First-principles data

According to r²SCAN, RbCdGaBr6 (space group P312) (remark: without LO-TO splitting) has a top zone-centre optical mode of 197 cm^-1.